Simulation summary

F/a-HfO2 at 6.7 F atoms nm⁻², surface O atom (bonded to 4 Hf; 3.6 Å below the adsorbate-free surface's top heavy atom) beside intact adsorbed HfCl4, coverage = 0.84/nm2
functional: r2SCAN on r2SCAN+rVV10 geometries
remark: one small patch, and a learned potential made the glass; the surface is metastable, as it has a lower form; a bond of the surface opens
ground-state Bader charge of O: -1.31 e
q_Bader(O) with the core hole (hole charge included): -0.80 e